Simulation summary

With DFT-r2SCAN, we obtain for triclinic Cu₃HfO₅ in P1̄, #2 an E_f of -1.74 eV per atom.
With DFT-r2SCAN, we obtain for Th8PaNi18Ir27 in P6/mmm an E_f of -0.53 eV per atom.
Calculations on Ga2SnO3 in P2/m with r²SCAN+rVV10 yield an E_f of -1.74 eV per atom.
With r²SCAN+rVV10, we obtain for AgFe2SnC2O4F12 in C2/m an E_f of -2.10 eV per atom.
Calculations on rhombohedral Sr₃RuIO₉ in R3̄, #148 with DFT-r2SCAN yield an E_f of -1.87 eV per atom.
Calculations on monoclinic PtAlCrSe₄ in P2/m, #10 with r²SCAN+rVV10 yield an E_f of -0.74 eV per atom.
Calculations on monoclinic CoTeO₄ in P2₁/c, #14 with DFT-r2SCAN yield an E_f of -1.14 eV per atom.
Calculations on tetragonal SrAlSbO₄ in P4/nmm, #129 with DFT-r2SCAN yield an E_f of -2.53 eV per atom.
Calculations on orthorhombic CoNb₄SiTe₄ in Ibam, #72 with optB88-vdW yield an E_f of -0.45 eV per atom.
With r²SCAN+U, we obtain for orthorhombic Sr₂MoO₄ in Cmce, #64 (no spin) an E_f of -2.64 eV per atom.
Calculations on monoclinic HfTiSbSe₆ in C2/m, #12 with r²SCAN+rVV10 yield an E_f of -0.99 eV per atom.
With DFT-PBEsol, we obtain for hexagonal ZrTa₂N₂ in P6₃/mmc, #194 an E_f of -1.33 eV per atom.
With DFT-r2SCAN, we obtain for monoclinic InZr₂SiN₅ in C2/c, #15 an E_f of -1.26 eV per atom.
Calculations on rhombohedral Ta₂VBi in R3̄m, #166 with r²SCAN+rVV10 yield an E_f of 0.08 eV per atom.
With r²SCAN+rVV10, we obtain for tetragonal Th₃SbAs₃ in P4/nmm, #129 an E_f of -1.42 eV per atom.
With r²SCAN+U+rVV10, we obtain for Y2BiNiO6 in P1 an E_f of -2.54 eV per atom.